Calculated properties

Within r²SCAN, cubic Ta3WCo8BeGa3 in Pm-3m is found to have a largest atomic moment of 1.15 μB, a magnetisation of 0.46 T, a size of the spin polarisation at Fermi level of 100 % and a lead of parallel spins over the best other order of 127 meV per magnetic atom.

Within r²SCAN, CsZr28Se30 in Pmm2 (remark: the magnetic order is undecided) is found to have a largest atomic moment of 0.23 μB, a magnetisation of 0.00 T, a size of the spin polarisation at Fermi level of 0.00 % and a lead of parallel spins over the best other order of -4 meV per magnetic atom.